Computed values

When a surface Ti atom (bonded to 6 O; 1.4 Å below the adsorbate-free surface's top heavy atom; one of 2 alike) beside intact adsorbed HfF4 on hydroxylated anatase TiO2(001), with 4.7 terminal OH per nm² (coverage 0.78 per nm²) is calculated with PBEsol ΔSCF on r²SCAN+rVV10 geometries (remark: its lab check passed, but had no case like this; the real surface's full reconstruction is left out; its calibration, in a metal, may not carry over; less sure for a transition metal in a compound), the E_B(Ti 2p3/2) (adsorbate-free surface E_vac = 0, calibrated to one experimental line) is 462.97 eV.
We ran PBEsol ΔSCF on r²SCAN+rVV10 geometries on a surface Ti atom (bonded to H and 8 Si, and to C and Al of the adsorbate; level with the adsorbate-free surface's top heavy atom) beside reacted AlHMe2 (split into C2H6Al (on Si and Ti) and H (on Si and Ti)) on bare C54-TiSi2(001) (coverage 0.64 per nm²) (remark: its lab check passed, but had no case like this; the thin slab distorts; the surface is metastable, as it has a lower form; its calibration, in a metal, may not carry over; other products may be lower) and found that its Ti 2p3/2 binding energy (referenced to the Fermi level, calibrated to one measured line) is 453.92 eV.